First-principles data

bare (-111) surface of monoclinic ZrO2, surface Zr atom (bonded to 5 O, and to Cl of the adsorbate; 0.8 Å below the adsorbate-free surface's top heavy atom) beside reacted AlCl3 (split into AlCl2 (on O and Zr) and Cl (on Zr)), coverage = 0.75/nm2
functional: PBEsol ΔSCF on r2SCAN+rVV10 geometries
remark: its lab check passed, but had no case like this; other products may be lower; less sure for a transition metal in a compound
Zr 3d5/2 CLS relative to the substrate component: -0.03 eV